Computed values

With r²SCAN+rVV10, we obtain for the reaction Al-N + HBr → Al-Br + H-N of one molecule with one Al-N bond in AlN with an amorphous structure (at one 1.9 Å bond picked as typical, with the attacked Al bonded to 4 N, and the leaving N to 4 Al at angles of 112°, 116° and 121° to the bond, in the product) (remark: a learned potential made the glass; other bonds change too; the molecule falls apart with no barrier; the attacked bond doesn't fully break) a Bader charge of the attacked Al of 2.42 e, a Bader charge of the leaving N of -2.01 e, a Bader charge of the molecule's Br of -0.86 e and a Bader charge of the transferred H of 0.36 e.